Ta8Ru (110) (I4/mmm, tetragonal), 13.8 Å thick by MS-B86bl => workfunction 4.70 eV
ilmenite-type LiNbO3 (R-3, rhombohedral), Ga substitutional on Li (Ga_Li), 1 out of 8 by SevenNet-0+D3(BJ) (machine-learned potential) => substitutional energy 1.81 eV
HfTi6SiC4 (P-6m2), neutral Ti vacancy (site 2 of 3), 48-atom cell by GGA-PBEsol => density of states N(E) averaged over approximately EF ± 0.4 eV 0.452 states/eV per atom
CsMg4As3 (P4/mmm, tetragonal), neutral Cs monovacancy (V_Cs), 32-atom simulation cell, with respect to the elemental phases by GGA-PBEsol => energy of formation 3.09 eV